DFT results

Formula; Space group; Method; Distance to the convex hull [meV atom⁻¹]; Cohesive energy (E_coh) [eV/atom]; Calculated density [g/cc]; Formation energy per atom including spin-orbit coupling [eV/atom]
K₃Tl₂AgBr₆; C2/m, No. 12; r²SCAN+rVV10; 48; 2.97; 4.65; -1.308